Crystal & Space group & Theory & Result & measured \\
\hline
IrCr$_{3}$O$_{6}$F$_{2}$ & Cmmm, no. 65 & r²SCAN & theoretical density 6.53 g/cm3; energy above the convex hull of competing phases 31 meV per atom; E$_{coh}$ 5.16 eV/atom; Fermi-level density of states 0.18 per eV per atom & - \\
Rb2NaSbCl6 & Fm-3m & r2SCAN+rVV10 & theoretical density 2.96 g/cm3; energy above the convex hull of competing phases 29 meV per atom; E$_{coh}$ 3.15 eV/atom & - \\
SnRbIO$_{6}$ & P312, no. 149 & GGA-PBE & theoretical density 4.40 g/cm3; energy above the convex hull of competing phases 34 meV per atom; E$_{coh}$ 3.68 eV/atom & - \\
SiO$_{5}$S & I2$_{1}$2$_{1}$2$_{1}$, no. 24 & r²SCAN & theoretical density 1.97 g/cm3; E$_{coh}$ 5.04 eV/atom & - \\
Ba$_{2}$PbO$_{6}$H$_{6}$ & R$\bar{3}$, no. 148 & r2SCAN+rVV10 & theoretical density 5.36 g/cm3; energy above the convex hull of competing phases 30 meV per atom; E$_{coh}$ 4.26 eV/atom & - \\
CrV3Se3S & P1 & r²SCAN & theoretical density 5.50 g/cm3; energy above the convex hull of competing phases 42 meV per atom; E$_{coh}$ 4.50 eV/atom & - \\
Al$_{2}$Fe$_{2}$Mn$_{11}$Si$_{3}$ & I$\bar{4}$m2, no. 119 & r²SCAN & theoretical density 6.41 g/cm3; E$_{coh}$ 3.89 eV/atom; Fermi-level density of states 0.40 per eV per atom & - \\
Pt$_{3}$Tl$_{2}$SeS$_{3}$ & Cm, no. 8 & r2SCAN+rVV10 & theoretical density 10.18 g/cm3; energy above the convex hull of competing phases 42 meV per atom; E$_{coh}$ 4.35 eV/atom & - \\
cubic Ca2Sn & Fm-3m & GGA-PBE & theoretical density 3.04 g/cm3; E$_{coh}$ 2.95 eV/atom & Ca2Sn (Pnma): density = 3.47 g/cm³ (single crystal, 273 K) \\
Au$_{2}$O$_{3}$ (gold(III) oxide) & Fdd2, no. 43 & r²SCAN & theoretical density 11.08 g/cm3; energy above the convex hull of competing phases -46 meV per atom; E$_{coh}$ 3.22 eV/atom & density = 10.61 g/cm³ \\
orthorhombic FeTlO2 & Ima2 & r²SCAN & theoretical density 7.55 g/cm3; E$_{coh}$ 4.46 eV/atom & - \\
RbAlF$_{4}$ (rubidium tetrafluoroaluminate) & P4/mmm, no. 123 & r²SCAN & theoretical density 3.73 g/cm3; energy above the convex hull of competing phases -16 meV per atom; E$_{coh}$ 4.96 eV/atom & - \\
Ru$_{8}$WMg & Amm2, no. 38 & r²SCAN & theoretical density 12.09 g/cm3; energy above the convex hull of competing phases 150 meV per atom; E$_{coh}$ 5.93 eV/atom; Fermi-level density of states 0.92 per eV per atom & - \\
FeVO4 & I41md & r2SCAN+U & theoretical density 4.69 g/cm3; energy above the convex hull of competing phases 84 meV per atom & FeVO4 (phase not stated): density = 3.65 g/cm³ (crystalline phase) \\
Cs2Ta4O11 & P3m1 & GGA-PBEsol & theoretical density 7.70 g/cm3 & - \\
Ni$_{2}$CuLiO$_{6}$ & R3, no. 146 & r2SCAN+rVV10 & theoretical density 5.42 g/cm3; energy above the convex hull of competing phases 57 meV per atom; E$_{coh}$ 4.35 eV/atom & - \\
L21 Rh$_{2}$MnTi & - & r²SCAN & theoretical density 8.94 g/cm3; energy above the convex hull of competing phases -44 meV per atom; E$_{coh}$ 5.46 eV/atom; Fermi-level density of states 0.29 per eV per atom & - \\
ReV & Pm$\bar{3}$m, no. 221 & r²SCAN & theoretical density 14.28 g/cm3; energy above the convex hull of competing phases -77 meV per atom; E$_{coh}$ 6.55 eV/atom; Fermi-level density of states 0.43 per eV per atom & - \\
Zr$_{2}$CCl$_{2}$ & P$\bar{3}$m1, no. 164 & r2SCAN+rVV10 & theoretical density 4.82 g/cm3; energy above the convex hull of competing phases -129 meV per atom; E$_{coh}$ 6.25 eV/atom; Fermi-level density of states 0.28 per eV per atom & - \\
MnCu$_{2}$Te$_{2}$ & P$\bar{3}$m1, no. 164 & r2SCAN+rVV10 & theoretical density 6.33 g/cm3; E$_{coh}$ 3.57 eV/atom; Fermi-level density of states 0.042 per eV per atom & - \\
Hf4CuAl2 & Cmmm & r²SCAN & theoretical density 10.76 g/cm3; energy above the convex hull of competing phases 24 meV per atom; E$_{coh}$ 5.55 eV/atom; Fermi-level density of states 0.74 per eV per atom & - \\
LaRbCs$_{2}$F$_{6}$ & P2$_{1}$/c, no. 14 & GGA-PBE & theoretical density 4.00 g/cm3; E$_{coh}$ 4.63 eV/atom & - \\
Ni$_{5}$BaSi$_{3}$ & Cmcm, no. 63 & r²SCAN & theoretical density 6.52 g/cm3; energy above the convex hull of competing phases -3 meV per atom; E$_{coh}$ 4.90 eV/atom; Fermi-level density of states 0.46 per eV per atom & - \\
SiB$_{2}$O$_{4}$F$_{2}$ & I$\bar{4}$2d, no. 122 & GGA-PBE & theoretical density 0.96 g/cm3; energy above the convex hull of competing phases 19 meV per atom; E$_{coh}$ 6.18 eV/atom & - \\
MnAgNaTe$_{2}$ & Fdd2, no. 43 & r²SCAN & theoretical density 4.85 g/cm3; energy above the convex hull of competing phases 50 meV per atom; E$_{coh}$ 2.93 eV/atom & - \\
PdCuF$_{4}$ & C2/m, no. 12 & r²SCAN & theoretical density 5.33 g/cm3; energy above the convex hull of competing phases 8 meV per atom; E$_{coh}$ 3.53 eV/atom & - \\
NiCo2Cl6 & P-3m1 & r2SCAN+U & theoretical density 3.29 g/cm3; energy above the convex hull of competing phases 2 meV per atom & - \\
AgRb$_{2}$BrF$_{8}$ & Immm, no. 71 & r²SCAN & theoretical density 4.25 g/cm3; energy above the convex hull of competing phases 2 meV per atom; E$_{coh}$ 2.89 eV/atom & - \\
2H-CuScO2 & P63/mmc & r²SCAN & theoretical density 4.59 g/cm3; energy above the convex hull of competing phases 8 meV per atom; E$_{coh}$ 5.99 eV/atom & - \\
TlBO$_{2}$ (thallium metaborate) & P2$_{1}$, no. 4 & r²SCAN & theoretical density 5.89 g/cm3; energy above the convex hull of competing phases 44 meV per atom; E$_{coh}$ 5.41 eV/atom & - \\
paraelectric hexagonal YMnO3 & P63/mmc & r2SCAN+U & theoretical density 5.10 g/cm3; energy above the convex hull of competing phases 22 meV per atom & YMnO3 (hexagonal, P63cm): density = 5.14 g/cm³ (single crystal) \\
WO$_{3}$ (tungsten trioxide) & R3, no. 146 & r2SCAN+D4 & theoretical density 7.28 g/cm3 & WO3 (P21/c): density = 7.3 g/cm³ \\